Simulation summary

DFT (r2SCAN) gives La4CuHg3 [P4/mmm] a net magnetic moment μ of 0.09 μB per atom.

DFT (r2SCAN) predicts that Mn2AlN4 [Fd-3m, No. 227] has a net magnetic moment μ of 0.71 μB per atom.

DFT (PBE) gives Gd4ZnAl [Pmc2_1, No. 26] a net magnetic moment μ of 0.00 μB per atom.

r2SCAN+rVV10 gives BaAg2O4 [P4_2/mmc, No. 131] a net magnetic moment μ of 0.00 μB per atom.

r2SCAN+U gives Zn2MnWO6 [R3, No. 146] a net magnetic moment μ of 0.00 μB per atom.

DFT (PBE) predicts that CaZn2 [I4_1/amd, No. 141] has a net magnetic moment μ of 0.00 μB per atom.

DFT (r2SCAN) predicts that RbFeCrSe2 [I-4m2, No. 119] (remark: the magnetic order is undecided) has a net magnetic moment μ of 0.20 μB per atom.

DFT (r2SCAN) gives LiSr [Pm-3m] a net magnetic moment μ of 0.00 μB per atom.

DFT (r2SCAN) predicts that Heusler ScPt2In has a net magnetic moment μ of 0.00 μB per atom.

DFT (r2SCAN) predicts that Cs2VO2(AsO4) [P2_1/m, No. 11] has a net magnetic moment μ of 0.00 μB per atom.

DFT (r2SCAN) predicts that LuThPt2 [P2_1/m, No. 11] has a net magnetic moment μ of 0.00 μB per atom.

r2SCAN+U gives Cs7Ni2Cl11 [C2/m, No. 12] a net magnetic moment μ of 0.00 μB per atom.

optB86b-vdW predicts that PbAlSnBr7 [P3] has a net magnetic moment μ of 0.00 μB per atom.

r2SCAN+rVV10 gives CaZn [Pnma] a net magnetic moment μ of 0.00 μB per atom.

DFT (r2SCAN) gives Cs2PbSn [C2, No. 5] a net magnetic moment μ of 0.00 μB per atom.

r2SCAN+rVV10 gives Na2Ti3Br8 [R3m, No. 160] a net magnetic moment μ of 0.00 μB per atom.

r2SCAN+rVV10 predicts that Ti(PO4)Cl [P4/nmm, No. 129] has a net magnetic moment μ of 0.00 μB per atom.

r2SCAN+U predicts that Zn4Ni3O8 [I4/mmm] has a net magnetic moment μ of 0.00 μB per atom.

r2SCANh gives CuCrO4 [Cmcm, No. 63] a net magnetic moment μ of 0.00 μB per atom.

DFT (PBE) gives CsSrLuCl6 [R3] a net magnetic moment μ of 0.00 μB per atom.

DFT (r2SCAN) predicts that Fe5Sc3O12 [P1] has a net magnetic moment μ of 0.75 μB per atom.

r2SCANh predicts that Lu2ZnHfO6 [Cmc2_1, No. 36] has a net magnetic moment μ of 0.00 μB per atom.

r2SCAN+rVV10 gives CsNaSnSeS [Pnma, No. 62] a net magnetic moment μ of 0.00 μB per atom.

r2SCAN+rVV10 predicts that PdZr2S4 [P-3m1, No. 164] has a net magnetic moment μ of 0.00 μB per atom.